Calculated properties

H-covered Si(001)-(2×1) with rebonded SB step edges, apart from the reacting sites, reaction GeH3Cl(g) → GeH3* + Cl* (dissociative adsorption) at two neighbouring rebonded atoms at a step's foot (bare Si and bare Si), 4.73 nm² cell / HSE06-D3(BJ)//r²SCAN+rVV10 (remark: r2SCAN+rVV10 missed its lab check on barriers; a lower path may exist) / E<sub>a</sub> from the adsorbed state: 0.11 eV / E<sub>TS</sub> − E(separated reactants): -0.50 eV / reverse activation barrier E<sub>a</sub>(rev): 2.59 eV / overall energy barrier (largest rise from any state to a later one): 0.11 eV
α-cristobalite SiO<sub>2</sub>(101) with a single-silanol density of 4.9 nm⁻², reaction O-Zr(C5H5)(NMe2)2* + H2O2 → O-Zr(C5H5)(NMe2)(OOH)* + HNMe2 (co-reactant's ligand exchange; following O-H* + ZrCp(NMe2)3 → O-Zr(C5H5)(NMe2)2* + HNMe2; the grafted Zr is bonded to one O of the surface), 1.63 nm² cell / HSE06-D3(BJ)//r²SCAN+rVV10 (remark: r2SCAN+rVV10 missed its lab check on barriers; a barrierless path may exist; a lower path may exist) / activation energy E<sub>a</sub> measured from the adsorbed state: 0.00 eV / barrier height measured from the separated reactants: -0.26 eV / backward activation energy from the adsorbed product complex: 0.92 eV / overall barrier E<sub>b</sub> (biggest climb from any state to a downstream state, up to and including desorption): 0.50 eV
Si<sub>0.5</sub>Ge<sub>0.5</sub>(100)-2×1 with one H saturating the dangling bond of each dimer atom, etch step (*Si)2Si(OH)2 + H2O(g) + H2O(g) → (*Si)Si(OH)3 + *SiH + H2O(g) (H2O breaking the Si-Si back bond, with a second H2O as the proton's relay; once the site has reacted with 1 H2O), at the Si that starts bonded to O at 1.64, O at 1.65, Si at 2.36 and Si at 2.36 Å, whose 2.36 Å bond breaks, 1.22 nm² cell / HSE06-D3(BJ)//r²SCAN+rVV10 with a ωB97M-V cluster correction (remark: r2SCAN+rVV10 missed its lab check on barriers; one random arrangement of the alloy) / E<sub>a</sub> (from the adsorbed state): 1.50 eV / energy of the transition state with respect to the infinitely separated reactants: 0.50 eV / backward barrier from the surface-bound products: 1.72 eV
amorphous Si3N4 with 4.3 NH2 and 4.3 NH per nm², etch step (*N)2SiF2 + HF(g) + NH3(g) → (*N)SiF3 + *NH + NH3(g) (HF breaking the Si-N back bond, with NH3 as the proton's relay; once the site has reacted with 1 HF), at the Si that starts bonded to F at 1.59, F at 1.60, N at 1.71 and N at 1.73 Å, whose 1.71 Å bond breaks, 1.16 nm² cell / RPBE//r²SCAN+rVV10 (remark: r2SCAN+rVV10 missed its lab check on barriers; a lower path may exist; its edge-sharing tetrahedra may be unusually reactive; one patch of a glass that a learned potential made; one site of one small amorphous model; the surface is metastable, as it has a lower form) / E<sub>a</sub> (from the adsorbed state): 1.13 eV / energy of the transition state with respect to the infinitely separated reactants: 0.67 eV / backward barrier from the surface-bound products: 1.13 eV
amorphous SiBCN network in which 8% of the atoms are hydrogen (simulation cell Si<sub>28</sub>B<sub>24</sub>N<sub>54</sub>C<sub>8</sub>H<sub>10</sub>), reaction B-C + CH3OH → B-OCH3 + H-C of one molecule with one B-C bond, at the bond with the lowest transition state found / rev-vdW-DF2 on r²SCAN+rVV10 geometries (remark: barely checked against measurements; the glass is a bond-switching model; this glass's gap and easiest reactions may be those of defects; probably about 0.2 eV too low, to judge by coupled cluster on molecules; the molecule may have easier ways to react) / activation energy relative to the molecule's lowest-energy state next to the bond: 1.61 eV
amorphous Si2N2O with 1.7 NH2, 3.4 OH and 3.4 NH per nm², reaction NH2* + MeOH → OMe* + NH3 (surface group's replacement), 1.18 nm² cell / r²SCAN+rVV10 (remark: not checked against measurements; a more strongly bound state lies off this path; its edge-sharing tetrahedra may be unusually reactive; one patch of a glass that a learned potential made; the gas binds more strongly elsewhere, from where a barrier would be higher) / activation energy E<sub>a</sub> measured from the adsorbed state: 1.13 eV
fluorinated α-Al<sub>2</sub>O<sub>3</sub>(0001) with 15.3×10¹⁴ F/cm², ligand transfer F* + CH3COCl → Cl* + CH3COF, which hands Cl to a top Al atom (originally bonded to 3 O and 3 F), 1.37 nm² cell / HSE06-D3(BJ)//r²SCAN+rVV10 (remark: r2SCAN+rVV10 missed its lab check on barriers; a higher saddle may lie on the way; a surface atom is also pulled from its site; the products lie above the transition state; the saddle covers only part of the step) / E<sub>a</sub> from the adsorbed state: 1.89 eV / E<sub>TS</sub> − E<sub>separated</sub> reactants: 1.57 eV
TiN(111) capped by a complete NH layer occupying the next N layer's sites, reaction N-TiF3* + NH3 → N-TiF2(NH2)* + HF (co-reactant's ligand exchange; following N-H* + TiF4 → N-TiF3* + HF; the grafted Ti is bonded to one N of the surface), 0.93 nm² cell / rev-vdW-DF2//r²SCAN+rVV10 (remark: r2SCAN+rVV10 missed its lab check on barriers) / E<sub>a</sub> from the adsorbed state: 1.18 eV / E<sub>TS</sub> − E(separated reactants): 0.77 eV / backward barrier from the adsorbed products: 0.13 eV / max(E<sub>j</sub> − E<sub>i</sub>) over all states i and later states j of the reaction path, including the desorbed state: 1.68 eV
amorphous ZnSnO<sub>3</sub> network, reaction Zn-O + H2O → Zn-OH + H-O of one molecule with one Zn-O bond, at one 2 Å bond picked for a low transition state, with the attacked Zn bonded to 4 O, and the leaving O to 2 Zn and 1 Sn at angles of 97° and 125° to the bond / r²SCAN on r²SCAN+rVV10 geometries (remark: barely checked against measurements; a learned potential made the glass; other bonds change too; probably about 0.2 eV too low, to judge by coupled cluster on molecules; the search is unsure in glasses with a metal; includes the molecule's move from another atom, where it may react more easily) / activation energy relative to the molecule's lowest-energy state next to the bond: 0.49 eV
(100) LiF, ligand transfer F* + SnCl4 → Cl* + SnFCl3, which hands Cl to a top Li atom (originally bonded to 5 F), 1.18 nm² cell / r²SCAN+rVV10 (remark: this method missed its lab check on barriers; no saddle was found) / E<sub>a</sub> from the adsorbed state: 1.18 eV / largest cumulative energy rise from any state to a later one on the reaction and desorption pathway: 1.18 eV
germanium (100) surface in the 2×1 reconstruction with one hydrogen atom at each end of every dimer, etch step (*Ge)2(*GeH)Ge(OH) + H2O(g) + NH3(g) → (*Ge)(*GeH)Ge(OH)2 + *GeH + NH3(g) (H2O breaking the Ge-Ge back bond, with NH3 as the proton's relay), 1.28 nm² cell / RPBE//r²SCAN+rVV10 (remark: r2SCAN+rVV10 missed its lab check on barriers; a barrierless path may exist) / E<sub>a</sub> (from the adsorbed state): 1.98 eV / energy of the transition state with respect to the infinitely separated reactants: 1.70 eV / backward barrier from the surface-bound products: 0.80 eV
AlN(0001) with H covering the rest of the surface, reaction H2O(g) + C2H5* → OH* + C2H6(g) (exchange with a surface group; the molecule's H atom bonds to the surface group's C atom, and the rest of the molecule stays on the surface) at a surface Al atom, H on three top atoms in four, a neighbouring Al bears H, 1.00 nm² cell / RPBE//r²SCAN+rVV10 (remark: not checked against measurements; the surface rearranged as it relaxed) / activation energy E<sub>a</sub> measured from the adsorbed state: 0.97 eV / barrier height measured from the separated reactants: -0.46 eV / backward activation energy from the adsorbed product complex: 1.35 eV
hydroxylated β-Ga2O3(010), with 5.8 terminal OH and 5.8 bridging OH per nm², reaction O-H* + GaBr3 → O-GaBr2* + HBr (first ligand exchange), 1.37 nm² cell / ωB97M-V//r²SCAN+rVV10 (remark: r2SCAN+rVV10 missed its lab check on barriers; a lower path may exist; the saddle may be that of another motion) / kinetic barrier, largest minimum-to-TS energy rise: 0.88 eV / E<sub>TS</sub> − E(separated reactants): -1.05 eV / reverse barrier (largest rise from a minimum to a saddle): 0.79 eV
hydroxylated bixbyite In<sub>2</sub>O<sub>3</sub>(111) with 3.4 bridging OH nm⁻², reaction O-InMe2* + N2O → O-InMe(OMe)* + N2 (oxidant's insertion; following O-H* + InMe3 → O-InMe2* + CH4; the grafted In is bonded to one O and one OH of the surface), 1.78 nm² cell / r²SCAN+rVV10 (remark: not checked against measurements) / activation energy E<sub>a</sub> measured from the adsorbed state: 2.12 eV / barrier height measured from the separated reactants: 1.70 eV / backward activation energy from the adsorbed product complex: 4.44 eV / overall barrier E<sub>b</sub> (biggest climb from any state to a downstream state, up to and including desorption): 2.12 eV
clean m-WO<sub>3</sub>(001), etch step CH2F2(g) → CH2F (on 1 O) + F (on 1 W) (CH2F2 breaking its C-F bond), 1.08 nm² cell / ωB97M-V//r²SCAN+rVV10 (remark: not checked against measurements) / E<sub>a</sub> from the adsorbed state: 1.58 eV / E<sub>TS</sub> − E<sub>separated</sub> reactants: 0.97 eV / barrier height for the reverse reaction: 1.44 eV / overall barrier (largest rise from any state to a later one): 1.58 eV
TiO<sub>2</sub> (rutile, P4₂/mnm, clean (110) surface), ligand transfer O* + COF2 → O-COF* + F*, which hands F to a top Ti atom (originally bonded to 5 O), 1.15 nm² cell / rev-vdW-DF2//r²SCAN+rVV10 (remark: not checked against measurements; sensitive to the slab's thickness) / E<sub>a</sub> from the adsorbed state: 0.82 eV / E<sub>TS</sub> − E<sub>separated</sub> reactants: -0.15 eV / barrier height for the reverse reaction: 2.05 eV
diamond(100)-(2×1), with one H on each dimer atom, etch step (*C)2(*CH)CH + HF(g) → (*C)2(*CH)CF + H2(g) (HF replacing H), 1.01 nm² cell / HSE06-D3(BJ)//r²SCAN+rVV10 with a CCSD(T) cluster correction (remark: r2SCAN+rVV10 missed its lab check on barriers) / E<sub>a</sub> (from the adsorbed state): 4.53 eV / energy of the transition state with respect to the infinitely separated reactants: 4.41 eV / backward barrier from the surface-bound products: 3.64 eV / max(E<sub>later</sub> − E<sub>earlier</sub>) over all pairs of states on the reaction pathway, desorption included: 4.53 eV